Computed values

[RPBE ΔSCF on r2SCAN+rVV10 geometries] bare W(110), surface W atom (bonded to H and 10 W, and to 2 C of the adsorbate; 0.1 Å above the adsorbate-free surface's top heavy atom) beside reacted ZnEt2 (split into C2H5Zn (on W) and C2H5 (on W)), coverage 0.88 per nm² (remark: its lab check passed, but had no case like this; other products may be lower): W 4f7/2 core-level binding energy relative to EF (calibrated against one experimental peak) = 31.36 eV, binding energy offset of the tungsten 4f7/2 photoemission peak from the substrate's own peak = -0.03 eV
[PBEsol ΔSCF on r2SCAN geometries] (010)-oriented monoclinic HfO2 between (110)-oriented tungsten electrodes with an additional 5.6 oxygen atoms per square nanometre, W atom (bonded to 1 Cl at 2.58 Å and 10 W at 2.59 to 3.21 Å; bonded to the added Cl; in the electrode's outer plane) at Cl on O's site (2.1 Å into the monoclinic HfO2(010) from the electrode's outer plane) in a stack (remark: atoms' shifts narrowly missed their lab check; one small model of the interface; includes a wider rearrangement of the stack; atoms move off their sites): W 4f7/2 core-level binding energy referenced to EF and calibrated against one experimental peak = 30.82 eV, EB(W 4f) − mean EB(W 4f, defect-free electrode interior) = -0.32 eV, W 4f binding energy shift due to initial-state effects, relative to the line averaged over the electrode interior before the defect is introduced = -0.20 eV, final-state contribution to the W 4f core-level shift relative to the mean line inside the electrode without the defect = -0.12 eV
[LAK ΔSCF on r2SCAN geometries] orthorhombic Hf0.5Zr0.5O2 capacitor with W(001) electrodes and 6.0 excess oxygen atoms per nm², W atom (bonded to 4 O at 1.95 to 2.09 Å and 3 W at 2.67 to 3.29 Å; bonded to the added O; in the electrode's outer plane that the polarization points away from) at interstitial O (in the electrode's outer plane that the polarization points away from) in a stack (remark: atoms' shifts narrowly missed their lab check; one small model of the interface; the stack has a lower, rebuilt form): W 4f7/2 core-level binding energy referenced to EF and calibrated against one experimental peak = 32.61 eV, EB(W 4f) − mean EB(W 4f, defect-free electrode interior) = 1.57 eV